## Ac(111)/BaMg$_2$P$_2$(0001) interface
r2SCAN+rVV10 with HSE06 band edges results
remark: this method failed a lab check: a barrier's change between two metals on one substrate
electron barrier: 0.0936 eV
hole barrier: 1.66 eV

## Y$_3$Si$_5$–SiGe(001) interface
r2SCAN with HSE06 band edges results
electron barrier: 0.432 eV
hole barrier: 0.602 eV